Computed values

Co (Fm-3m), atomic fluorine adsorbed on the (111) surface, unreconstructed (332) vicinal face with 11.3 Å terraces, close-packed B ledges (triangular microfacets) decorated with one fluorine atom per 7.3 Å, each attached to 2 Co of the ledge's top edge
functional: RPBE on rescaled PBEsol geometries
local magnetic moment on F: 0.1 μB